First-principles data

Task: estimate the r2SCAN+rVV10//rev-vdW-DF2 result for the reaction Rh(acac)(cod)* + O* → Rh(cod)* + CH3C(O)2CHC(CH3)O* on Rh(111) precovered with 7.6 O per nm² (1.57 nm² cell, acac: acetylacetonate, cod: 1,5-cyclooctadiene) (remark: the same calculation in rev-vdW-DF2 missed its lab check on clean surfaces' barriers; the layer rearranges into a higher form than its reference, and a lower one may exist; the layer has a lower arrangement that the search missed; the barrier may be too high, as the path starts above the reactants' lowest state; the search may have missed a lower arrangement of the layer; the barrier may be too low, as DFT didn't follow the whole path; DFT didn't follow the whole path; the slab's lower magnetic state isn't used).
Answer: ΔE‡ from the separately adsorbed reactants 1.70 eV